First-principles data

DFT-r2SCAN run on Cd1 O1 Sr1 Te1 (P6₃mc) finished: static permittivity = 11.7
r²SCAN+D4 run on Cl1 O2 Rb1 (Cmcm), +1% biaxial strain parallel to (001), zero out-of-plane strain finished: static permittivity = 5.5